Calculated properties

We ran HISS on yttrium niobate (YNbO<sub>4</sub>) (P2/c, monoclinic) (uniaxial strain ∥ [100]: +2.4%, transverse dimensions constant) and found that its computed direct band gap is 6.274 eV, its strain-induced change in total energy is 7.223 meV atom⁻¹ and its uniaxial stress σ (positive in tension) is 7.911 GPa. Measurements on unstrained YNbO4 (C2/c) find a band gap of 4.1 eV.
When tantalum tetrafluoride (TaF<sub>4</sub>) (I4/mmm, tetragonal) ((001) in-plane biaxial strain of -3%, no out-of-plane cell relaxation) is calculated with r2SCAN+rVV10+SOC, the DOS within ~0.2 eV of E<sub>F</sub> is 0.453 states/eV per atom, the strain-induced change in total energy is 27.76 meV atom⁻¹ and the ⟨σ<sub>∥</sub>⟩ (tension positive) is -12.72 GPa.
When ordered In<sub>2</sub>Se<sub>2.5</sub>S<sub>0.5</sub> (Pm, monoclinic) (at the lattice parameters of Sc<sub>4</sub>Se<sub>5</sub>S) is calculated with PBEsol, the computed direct band gap is 0.509 eV.
When NiPdAg<sub>2</sub>O<sub>4</sub> (P2/m, monoclinic) (+1% (001) biaxial strain) is calculated with HSE06, the computed direct band gap is 1.621 eV.